Calculated properties

When Cd2SnO4 in Imma, #74 (on the lattice of Zn2SnO4) is calculated with HSE06@PBE, the computed band gap is 2.42 eV.
When SnGeSi2O8 in P2/m (+2.4% biaxial strain in the (001) plane, other dimensions held) is calculated with GGA-PBE, the computed band gap is 1.55 eV.
When Ba0.5Sr0.5TiO3 (alloy, Pm-3m) is measured, the optical gap is 3.2 eV (film, spin-coated at 8000 rpm on Si, annealed at 850 C, Tauc plot from reflectance). When BaSrTi2O6 in P4mm, #99 (+3% biaxial strain in the (001) plane) is calculated with GW (G0W0 from PBE), the computed band gap is 3.04 eV.
When Li2TaNbO6 in R-3 (at 7.5 GPa) is calculated with GGA-PBE, the computed band gap is 2.94 eV.